First-principles data

GaIn3Pd4 [#229] was studied in PBEsol, where its formation enthalpy equals -0.52 eV atom⁻¹.